Computed values

Crystal, System, Method, ΔEf without atomic relaxation [eV]
nevskite (bismuth monoselenide), "neutral Se monovacancy (V_Se), under Se-rich growth conditions, lattice site 2d (1/3, 2/3, 0.06)", r2SCAN+rVV10, 2.10